First-principles data

Task: estimate the HSE06 result for Sr$_{2}$MgAg [P4mm].
Answer: C$_{13}$ 15.26 GPa, C$_{33}$ 35.82 GPa, C$_{44}$ 13.41 GPa, Poisson's ratio (Voigt–Reuss–Hill average) 0.254, longitudinal wave velocity of the polycrystalline aggregate 3.257 km/s and S-wave velocity of the polycrystalline material 1.870 km/s